Calculated properties

We ran rev-vdW-DF2 on r2SCAN+rVV10 geometries on lone titanium atom on a free-standing one-layer 1T-PtS2 membrane with one missing S atom in the top face (remark: the same calculation in r2SCAN+rVV10 missed its lab check; a lower state that displaces an atom of the sheet isn't counted) and found that its E_ads at the most favorable site, referenced to the isolated atom, positive for binding is 6.08 eV.